Crystal & Case & Functional & Remark & 0 K thermochemical threshold energy [eV] \\
\hline
the gas-phase dissociative electron attachment e⁻ + ZrCpCl2 → ZrCl2 + Cp⁻ & - & ωB97M-V//ωB97X-D3(BJ) & not checked against measurements & 3.02 \\
dissociation of an isolated Nb(O)H3 molecule into Nb(O)H2 and H⁻ upon capture of a free electron & - & CCSD(T)//ωB97X-D3(BJ) & not checked against measurements; some of this molecule's thresholds have a large triples correction & 2.23 \\
the gas-phase dissociative ionization e⁻ + SiBr2I → SiBr2 + I⁺ + 2 e⁻ & - & B2GP-PLYP-D3(BJ)//ωB97X-D3(BJ) & not checked against measurements & 11.77 \\
gas-phase ion-pair formation e⁻ + AlCl(NMe2)2 → AlCl(NMe2)⁺ + NMe2⁻ + e⁻ & - & PBE0-D3(BJ)//ωB97X-D3(BJ) & not checked against measurements & 10.47 \\
dissociative ionization of gaseous NbF$_2$Cl into NbF$_2$ + Cl⁺ + 2 e⁻ by electron impact & - & ωB97M-V//ωB97X-D3(BJ) & not checked against measurements & 17.41 \\
the gas-phase dissociative electron attachment e⁻ + CoH(CO) → Co(CO)⁻ + H & - & B2GP-PLYP-D3(BJ)//ωB97X-D3(BJ) & not checked against measurements & 2.39 \\
reaction MoO$_2$Cl$_2$(g) + e⁻ → MoO$_2$Cl(g) + Cl⁻(g) & - & CCSD(T)//ωB97X-D3(BJ) & not checked against measurements; some of this molecule's thresholds have a large triples correction & 0.67 \\
gas-phase dissociative electron attachment e⁻ + iBu → iPr⁻ + CH2 & parent molecule: isobutyl radical & B2GP-PLYP-D3(BJ)//ωB97X-D3(BJ) & not checked against measurements & 4.37 \\
the gas-phase dissociative electron attachment e⁻ + TeCl(NHMe) → TeCl⁻ + NHMe & - & ωB97M-V//ωB97X-D3(BJ) & not checked against measurements & -0.16 \\
gas-phase dissociative electron attachment e⁻ + GaCl(NMe2)2 → Ga(NMe2)2⁻ + Cl & - & r²SCAN-D4//ωB97X-D3(BJ) & not checked against measurements & 2.88 \\
production of SiH$_3$⁻ plus MgCl by dissociative attachment of a free electron to vapor-phase Mg(SiH$_3$)Cl & - & B2GP-PLYP-D3(BJ)//ωB97X-D3(BJ) & not checked against measurements & 1.22 \\
gas-phase dissociative electron attachment e⁻ + SiF3(OMe) → SiF2(OMe) + F⁻ & - & ωB97M-V//ωB97X-D3(BJ) & not checked against measurements & 3.71 \\
the gas-phase dissociative ionization e⁻ + Co(CO)2(NO)(NCMe) → Co(CO)2(NCMe)⁺ + NO + 2 e⁻ & NCMe: acetonitrile & PBE0-D3(BJ)//ωB97X-D3(BJ) & not checked against measurements & 7.60 \\
dissociative ionization of gaseous Ru(O$_2$CH)$_3$ to Ru(O$_2$CH)$_2$⁺ + O$_2$CH + 2e⁻ by electron impact & - & r²SCAN-D4//ωB97X-D3(BJ) & not checked against measurements & 11.71 \\
the gas-phase dissociative electron attachment e⁻ + GeH2 → GeH⁻ + H & - & r²SCAN-D4//ωB97X-D3(BJ) & not checked against measurements & 1.50 \\
the gas-phase dissociative electron attachment e⁻ + TiCp(NMe2) → TiCp⁻ + NMe2 & - & r²SCAN-D4//ωB97X-D3(BJ) & not checked against measurements; a ground state's spin is unsure; an electronic state is unsure & 3.21 \\
reaction CrBr$_3$(g) + e⁻ → CrBr$_2$(g) + Br⁻(g) & - & PBE0-D3(BJ)//ωB97X-D3(BJ) & not checked against measurements & -0.95 \\
electron-attachment-induced fragmentation of vapor-phase IrF$_2$Cl$_2$ into IrFCl$_2$⁻ and neutral F & - & B2GP-PLYP-D3(BJ)//ωB97X-D3(BJ) & not checked against measurements & 0.04 \\
the gas-phase dissociative electron attachment e⁻ + ZrOCl → ZrO⁻ + Cl & - & B2GP-PLYP-D3(BJ)//ωB97X-D3(BJ) & not checked against measurements & 3.78 \\
gas-phase electron-impact dissociative ionization e + RuO$_2$Br$_2$ → RuOBr$_2$⁺ + O + 2e & - & ωB97M-V//ωB97X-D3(BJ) & not checked against measurements & 13.14 \\
gas-phase dissociative electron attachment e⁻ + SiF(OMe)2 → SiF(OMe)⁻ + OCH3 & - & PBE0-D3(BJ)//ωB97X-D3(BJ) & not checked against measurements & 2.64 \\
gas-phase dissociative ionization e⁻ + Mo(NtBu)2Me2 → Mo(NtBu)Me2⁺ + NtBu + 2 e⁻ & - & r²SCAN-D4//ωB97X-D3(BJ) & not checked against measurements & 11.22 \\
electron-induced loss of a singly charged bromine cation from gas-phase MoBr2(CO)3 leaving neutral MoBr(CO)3 and 2 free electrons & - & PBE0-D3(BJ)//ωB97X-D3(BJ) & not checked against measurements; a ground state's spin is unsure & 14.33 \\
gas-phase dissociative ionization e⁻ + TaMeCl2 → TaCl2⁺ + CH3 + 2 e⁻ & - & r²SCAN-D4//ωB97X-D3(BJ) & not checked against measurements; a ground state's spin is unsure & 10.62 \\